Simulation summary

| crystal | symmetry | theory | energy of formation [eV/atom] |
|---|---|---|---|
| Sr3CoPtO6 | R-3c | PBEsol | -1.95 |
| zinc lead tin nitride ZnPbSn4N2 | P-6m2, no. 187 | r2SCAN+rVV10 | 0.33 |